Simulation summary

PBEsol run on tetragonal Ag2YB2C (I4/mmm, #139) (remark: without LO-TO splitting) finished: highest zone-center phonon = 1446 cm-1
BLYP run on VZr2Se6, 2D sheet finished: magnetic moment = 0.13 μB/atom
PBE run on SnTaS4, 2D sheet, +1.2% biaxial strain in its plane finished: calculated band gap = 0.00 eV
MS2 run on monoclinic SnSiGe2O8 (C2/m, #12), C2/m order with 33% unlike pairs finished: hole mass (harmonic mean over directions) = 1.404 m_e
optB88-vdW run on Ga3AlN4 (Cm), on the lattice of In3AlN4 finished: hole mass (harmonic mean over directions) = 0.182 m_e
LDA+SOC run on tetragonal NaSb (P4/mmm, #123) finished: mean Fermi velocity = 10.87 10⁵ m/s
PBEsol+D3 run on wurtzite aluminum nitride (P63mc, #186), -0.8% uniaxial strain along [0001] finished: lowest optical phonon at the zone centre (negative if imaginary) = 239.1 cm⁻¹
r²SCAN run on hexagonal CuBa2S3 (P-6, #174) finished: density of states within about 0.2 eV of the Fermi level = 0.476 states/eV per atom, spin polarisation near the Fermi level = -82.46 %, largest spin moment on one atom = 0.364 μB